Calculated properties

Sc3Cu (Immm), (010) surface, 4.8 Å film
functional: r2SCAN+D3(BJ)
electronic density of states near the Fermi level (within about 0.2 eV): 2.015 states/eV per atom